Ni3Cl5Br in Cm, two-dimensional structure, 1 layer; rev-vdW-DF2; mean distance to the nearest neighbour 2.397 Å; height between the outermost atoms 2.841 Å; lattice constant a 3.478 Å; lattice constant b 18.05 Å
CaZrSi2 (010) in Amm2, 6.1 Å film; DFT-PBE; mean distance to the nearest neighbour 2.643 Å; distance between the film's outermost nuclei 4.664 Å; shortest distance between two atoms 2.390 Å
Ru2PtCoAl2 (110) in P4mm, 4.1 Å film; DFT-r2SCAN; net moment 0.3 μB per atom
TaMoS4 in Cm, two-dimensional structure, 1 layer; revPBE; work function 5.8 eV